Simulation summary

crystal, space group, system, theory, remark, result
Pr12Ni6Tl, Im-3, -, r2SCAN meta-GGA, 4f moments left out, total magnetic moment per atom 0.0 μB per atom
(0001)-oriented LiGaGe-type LiZnSb surface, -, -, r2SCAN meta-GGA, -, E_surf 0.4 J/m^2
CoTe2O5, Pnma, -, r2SCAN+U, -, crystal density 5.55 g/cm³; decomposition energy (negative if stable) 14 meV per atom
RbKS, F-43m, -, r2SCAN+rVV10, -, average volume per atom 36 A^3/atom
rock-salt MgTe, -, -, r2SCAN meta-GGA, -, total magnetic moment per atom 0.0 μB per atom
CaMn4Al8, I4/mmm, -, "PBEsol+DMFT at 600 K with a fixed double counting, paramagnetic", -, charge gap of the paramagnetic DMFT solution 0.0 eV; max. local √⟨m_z²⟩ (DMFT) 2.77 μ_B; largest long-lived local moment along one axis in paramagnetic DMFT 2.21 μ_B
(112)-oriented In2AsP surface, P-4m2, -, r2SCAN+rVV10, -, E_surf 0.8 J/m^2
Mn2Rh, I4/mmm, (103) surface, r2SCAN meta-GGA, -, electron work function 4.3 eV